First-principles data

Compound; Space group; Method; Largest linear electro-optic coefficient [pm/V]; Largest EO figure of merit n³r [pm/V]; Largest n³r divided by the dielectric constant along the field [pm/V]
α-Na2S2; P-62m; r2SCAN meta-GGA; 0.14; 0.69; 0.13
DyAl3Cl12; P3112; r2SCAN and r2SCAN+rVV10; 0.37; 1.46; 0.37